{"formula": "CuAgRh4", "sg": "Amm2, orthorhombic", "xc": "PBEsol", "lowest zone-centre optic mode frequency (negative when imaginary) [1/cm]": 97.16}
{"formula": "PbFeTi", "sg": "Cmcm, orthorhombic", "xc": "PBEsol", "E_form [eV per atom]": 0.1}